DFT-r2SCAN gives a CoSc$_{9}$Ga$_{2}$Ta$_{3}$Nb$_{9}$O$_{48}$(010) slab [No. 1] (on: anion) an E$_{ads}$(CH$_{3}$) on an anion of -0.18 eV.

r2SCAN+U gives a Co$_{6}$O$_{7}$(OH)$_{5}$(101) slab [No. 11] (on: anion) an E$_{ads}$(CH$_{3}$) on an anion of -0.43 eV.